DFT results

We ran r²SCAN+rVV10 on ordered Sn0.5Ge0.5Cl2 [Amm2] and found that its density is 2.72 g/cc, its decomposition energy (negative if stable) is 166 meV per atom and its cohesive energy per atom is 3.05 eV atom⁻¹.